We ran r²SCAN + T-matrix and Boltzmann transport on Er on C's site in 3C-SiC (F-43m) (charge +3, Er relaxed off the site, like an interstitial beside a vacancy, no free-carrier scattering, 1e20 defects/cm³) (remark: this method missed its lab check on dopants that give free carriers; the defect's scattering is probably a little low; may not be converged in the phonon mesh) and found that its 200 K lattice thermal conductivity is 141 W/(m K), its 400 K lattice thermal conductivity is 104 W/(m K) and its 600 K lattice thermal conductivity is 83.7 W/(m K).